DFT results

## Mg3ZnTe4 in Cm
r2SCAN results
energy of formation: -0.9 eV/atom

## LaIrSiN in P4/nmm
OFR2 results
density of states within about 0.2 eV of the Fermi level: 0.310 states/eV per atom